{"formula": "orthorhombic AgMoO₆As", "sg": "Pna2₁", "case": "(010) facet", "xc": "HSE06, as a correction to r2SCAN+rVV10", "HSE06 ionization potential [eV]": 8.60}
{"formula": "triclinic Sn₅MgCa₄F₃₀", "sg": "P1̄", "case": "(2̄11) facet, against: CdTe", "xc": "HSE06, as a correction to r2SCAN+rVV10", "HSE06 ionization potential [eV]": 11.45, "EA (HSE06) [eV]": 3.78}
{"formula": "PbTiO4", "sg": "Cmmm", "case": "(010) surface", "xc": "HSE06, as a correction to r2SCAN+rVV10", "remark": "the crystal distorts in a learned potential", "HSE06 ionization potential [eV]": 8.26, "depth of the HSE06 conduction band edge below the vacuum level at the most stable surface [eV]": 5.90}
{"formula": "triclinic Al₄In₄NiMgF₃₀", "sg": "P1̄", "case": "(001) facet", "xc": "HSE06, as a correction to r2SCAN+rVV10", "remark": "about 0.5 eV less on a face of like energy; a learned potential puts a cut that couldn't be used 0.09 J/m² lower", "HSE06 ionization potential [eV]": 12.36, "EA (HSE06) [eV]": 8.44}
{"formula": "monoclinic IrScO₄", "sg": "P2₁/c", "case": "(100) facet", "xc": "HSE06, as a correction to r2SCAN+rVV10", "HSE06 ionization potential [eV]": 6.13, "depth of the HSE06 conduction band edge below the vacuum level at the most stable surface [eV]": 4.91}
{"formula": "rhombohedral nickel(II) stannate (NiSnO₃)", "sg": "R3̄", "case": "(0001) facet", "xc": "HSE06, as a correction to r2SCAN+U+rVV10", "HSE06 ionization potential [eV]": 6.63, "depth of the HSE06 conduction band edge below the vacuum level at the most stable surface [eV]": 3.20}
{"formula": "trigonal SnMn₂O₆", "sg": "P3̄1m", "case": "(101̄1) facet", "xc": "HSE06, as a correction to r2SCAN+rVV10", "HSE06 ionization potential [eV]": 8.52, "depth of the HSE06 conduction band edge below the vacuum level at the most stable surface [eV]": 5.44}
{"formula": "tetragonal CuScRb₂P₂", "sg": "P4̄m2", "case": "(001) facet", "xc": "HSE06, as a correction to r2SCAN+rVV10", "HSE06 ionization potential [eV]": 1.38, "depth of the HSE06 conduction band edge below the vacuum level at the most stable surface [eV]": -0.64}
{"formula": "orthorhombic Mo₂CrSc₂O₁₂", "sg": "Fmm2", "case": "(010) facet", "xc": "HSE06, as a correction to r2SCAN+rVV10", "HSE06 ionization potential [eV]": 9.76, "depth of the HSE06 conduction band edge below the vacuum level at the most stable surface [eV]": 6.99}
{"formula": "Bi3AsO6", "sg": "P-1", "case": "(010) surface, against: water", "xc": "HSE06, as a correction to r2SCAN+rVV10", "HSE06 ionization potential [eV]": 6.44, "EA (HSE06) [eV]": 3.05}
{"formula": "tetragonal ScMgCu₂Sr₂Ba₂O₅TeSeF", "sg": "P4/nmm", "case": "(001) facet", "xc": "HSE06, as a correction to r2SCAN+rVV10", "HSE06 ionization potential [eV]": 2.37, "depth of the HSE06 conduction band edge below the vacuum level at the most stable surface [eV]": -0.14}
{"formula": "tetragonal AuCs₄I₃", "sg": "P4/mmm", "case": "(110) facet, against: Si", "xc": "HSE06, as a correction to r2SCAN+rVV10", "HSE06 ionization potential [eV]": 4.87, "EA (HSE06) [eV]": 1.60}
{"formula": "monoclinic SnHgAg₂TeS₃", "sg": "Cm", "case": "(110) facet", "xc": "HSE06, as a correction to r2SCAN+rVV10", "remark": "from the mean of two faces 0.5 eV apart; a learned potential puts a cut that couldn't be used 0.06 J/m² lower", "HSE06 ionization potential [eV]": 5.59, "depth of the HSE06 conduction band edge below the vacuum level at the most stable surface [eV]": 4.84}
{"formula": "chalcopyrite copper gallium ditelluride", "case": "(110) facet", "xc": "HSE06, as a correction to r2SCAN+rVV10", "HSE06 ionization potential [eV]": 5.14, "depth of the HSE06 conduction band edge below the vacuum level at the most stable surface [eV]": 3.74}
{"formula": "monoclinic CHS₃", "sg": "P2₁", "case": "(001) facet", "xc": "HSE06, as a correction to r2SCAN+rVV10", "HSE06 ionization potential [eV]": 5.34, "EA (HSE06) [eV]": 3.21}
{"formula": "monoclinic Cs₆Sb₂Se₇", "sg": "P2₁/m", "case": "(101̄) facet", "xc": "HSE06, as a correction to r2SCAN+rVV10", "remark": "about 0.6 eV less on a face of like energy", "HSE06 ionization potential [eV]": 4.64, "depth of the HSE06 conduction band edge below the vacuum level at the most stable surface [eV]": 2.50}
{"formula": "rhombohedral lithium hexachlorohafnate (Li₂HfCl₆)", "sg": "R3̄", "case": "(0001) facet", "xc": "HSE06, with the vacuum from r2SCAN+rVV10", "HSE06 ionization potential [eV]": 8.88, "depth of the HSE06 conduction band edge below the vacuum level at the most stable surface [eV]": 3.49}
{"formula": "tetragonal BeCuRbTe₂", "sg": "I4̄m2", "case": "(116) facet", "xc": "HSE06, as a correction to r2SCAN+rVV10", "remark": "a learned potential puts a cut that couldn't be used 0.06 J/m² lower; the crystal distorts in a learned potential", "HSE06 ionization potential [eV]": 4.27, "depth of the HSE06 conduction band edge below the vacuum level at the most stable surface [eV]": 2.02}
{"formula": "rhombohedral ZnPdB₂O₆", "sg": "R3̄", "case": "(0001) facet", "xc": "HSE06, as a correction to r2SCAN+rVV10", "remark": "about 1.8 eV more on a face of like energy", "HSE06 ionization potential [eV]": 7.25, "depth of the HSE06 conduction band edge below the vacuum level at the most stable surface [eV]": 3.92}
{"formula": "Mg9Zn2O10(OH)F", "sg": "P21/m", "case": "(001) surface", "xc": "HSE06, as a correction to r2SCAN+rVV10", "HSE06 ionization potential [eV]": 5.45, "EA (HSE06) [eV]": 0.23}
{"formula": "monoclinic HfAgF₇", "sg": "P2₁", "case": "(001) facet", "xc": "HSE06, as a correction to r2SCAN+rVV10", "remark": "a learned potential puts a cut that couldn't be used 0.06 J/m² lower", "HSE06 ionization potential [eV]": 10.93, "depth of the HSE06 conduction band edge below the vacuum level at the most stable surface [eV]": 8.54}
{"formula": "HgBeO2", "sg": "I-42d", "case": "(110) surface", "xc": "HSE06, as a correction to r2SCAN+rVV10", "HSE06 ionization potential [eV]": 6.66, "EA (HSE06) [eV]": 5.30}
{"formula": "monoclinic VTi₂GaO₈", "sg": "P2/c", "case": "(010) facet", "xc": "HSE06, as a correction to r2SCAN+rVV10", "HSE06 ionization potential [eV]": 8.87}
{"formula": "monoclinic ZnSbO₃F", "sg": "Cm", "case": "(010) facet", "xc": "HSE06, as a correction to r2SCAN+rVV10", "remark": "a learned potential puts a cut that couldn't be used 0.33 J/m² lower", "HSE06 ionization potential [eV]": 9.26, "EA (HSE06) [eV]": 6.22}
{"formula": "trigonal TiSO₇Se", "sg": "P3̄", "case": "(0001) facet", "xc": "HSE06, as a correction to r2SCAN+rVV10", "HSE06 ionization potential [eV]": 6.62, "depth of the HSE06 conduction band edge below the vacuum level at the most stable surface [eV]": 2.63}
{"formula": "CuAlF6", "sg": "R-3", "case": "(01-12) surface", "xc": "HSE06, as a correction to r2SCAN", "HSE06 ionization potential [eV]": 13.46, "EA (HSE06) [eV]": 9.64}
{"formula": "orthorhombic PbGe₄O₁₀", "sg": "Pnnm", "case": "(102) facet", "xc": "HSE06, as a correction to r2SCAN+rVV10", "remark": "about 0.4 eV less on a face of like energy", "HSE06 ionization potential [eV]": 9.05, "depth of the HSE06 conduction band edge below the vacuum level at the most stable surface [eV]": 6.65}
{"formula": "tetragonal Cd₂GeS₄", "sg": "I4̄", "case": "(112) facet", "xc": "HSE06, as a correction to r2SCAN+rVV10", "remark": "from the mean of two faces 0.5 eV apart", "HSE06 ionization potential [eV]": 7.22, "EA (HSE06) [eV]": 4.32}
{"formula": "triclinic Mn₃PdO₈·4H₂O", "sg": "P1̄", "case": "(001) facet", "xc": "HSE06, as a correction to r2SCAN+rVV10", "HSE06 ionization potential [eV]": 8.78, "depth of the HSE06 conduction band edge below the vacuum level at the most stable surface [eV]": 5.99}
{"formula": "orthorhombic ZnLi₂SiSe₄", "sg": "Pmn2₁", "case": "(010) facet, against: water", "xc": "HSE06, as a correction to r2SCAN+rVV10", "HSE06 ionization potential [eV]": 5.89, "EA (HSE06) [eV]": 2.87}
{"formula": "CsAl2SbTe2", "sg": "P42/mmc", "case": "(001) surface", "xc": "HSE06, as a correction to r2SCAN+rVV10", "HSE06 ionization potential [eV]": 1.96, "depth of the HSE06 conduction band edge below the vacuum level at the most stable surface [eV]": 0.28}
{"formula": "Mg3WN4", "sg": "I-42m", "case": "(101) surface", "xc": "HSE06, as a correction to r2SCAN+rVV10", "remark": "about 2.0 eV more on a face of like energy", "HSE06 ionization potential [eV]": 4.83, "EA (HSE06) [eV]": 0.68}